Computed values

Within rev-vdW-DF2, the reaction MoCp(NO)* → Mo(NO)* + (Cp)* on Mo(321) (remark: DFT didn't follow the whole path) is found to have a d_TS(Mo-C), breaking bond of 3.52 Å, a magnitude of the TS imaginary frequency with the slab atoms held fixed of 42 cm^-1, a Bader charge on the adsorbate in the transition state (net) of -1.43 e and a ΔZPE‡ (forward) of 0.10 eV.